Computed values

With MACE-MPA-0 (machine-learned potential), we obtain for the (100) surface plane of Fe7Mn (space group Cmmm) (slab thickness = 4.2 Å) a surface energy σ of 2.5 J m⁻². With r2SCAN meta-GGA, we obtain for the (001) surface plane of Sn2PdLa8 (space group C2/m) (slab thickness = 6.4 Å) a surface energy σ of 0.9 J m⁻². Calculations on the (11-20) surface of CsRbZn2P2 (space group P-3m1) (8.1 Å film) with PET-OMAD-S (machine-learned potential) yield a surface energy σ of 0.4 J m⁻². Calculations on the (110) surface of YScN2 (space group I41/amd) (9.9 Å film) with HSE06 hybrid DFT yield a surface energy σ of 2.3 J m⁻². Calculations on the (10-10) surface of PdF3 (space group P321) (15.6 Å film) with DFT-LDA (remark: doubtful: it includes the strain energy of another functional's geometry) yield a surface energy σ of 0.4 J m⁻². Calculations on the (010) surface plane of Cu3Co (space group C2/m) (slab thickness = 3.7 Å) with HSE06 hybrid DFT (remark: doubtful: it includes the strain energy of another functional's geometry) yield a surface energy σ of 1.5 J m⁻². Calculations on the (10-11) surface plane of Pt2CoO6 (space group P-31m) (slab thickness = 12.0 Å) with HISS (remark: doubtful: it includes the strain energy of another functional's geometry) yield a surface energy σ of 0.6 J m⁻². With DFT (PBEsol), we obtain for the (001) surface of Sr5Sn2 (space group C2/c) (12.6 Å film) a surface energy σ of 0.6 J m⁻². With HSE06 hybrid DFT, we obtain for the (100) surface plane of SnIn2Au4Sb (space group I4/mmm) (slab thickness = 5.6 Å) (remark: doubtful: it includes the strain energy of another functional's geometry) a surface energy σ of 0.4 J m⁻². Calculations on the (001) surface plane of RhU2C2 (space group I4/mmm) (slab thickness = 6.2 Å) with optB86b-vdW (remark: doubtful: it includes the strain energy of another functional's geometry) yield a surface energy σ of 2.3 J m⁻². Calculations on the (010) surface plane of BiPdCuSe3 (space group P2_12_12_1) (slab thickness = 7.9 Å) with rMS-RPBEl (remark: doubtful: it includes the strain energy of another functional's geometry) yield a surface energy σ of 0.4 J m⁻². Calculations on the (001) surface plane of AlAg (space group Fd-3m) (slab thickness = 4.0 Å) with MS-PBEl (remark: doubtful: it includes the strain energy of another functional's geometry) yield a surface energy σ of 1.1 J m⁻².